Simulation summary

compound; system; method; remark; Ru 3d5/2 BE (vs. EF, one-point calibration to experiment) [eV]; binding energy offset of the ruthenium 3d5/2 photoemission peak from the substrate's own peak [eV]
O(2×2)/Ru(0001) surface with hcp-site O at 1/4 ML coverage; "surface Ru atom (bonded to 9 Ru, and to Cl of the adsorbate; 1.2 Å below the adsorbate-free surface's top heavy atom; one of 3 alike) beside reacted SiMe2Cl2 (split into C2H6ClSi (on O and Ru) and Cl (on Ru)), at a coverage of 0.99/nm²"; PBEsol ΔSCF on r²SCAN+rVV10 geometries; "its lab check passed, but had no case like this; other products may be lower"; 279.69; -0.30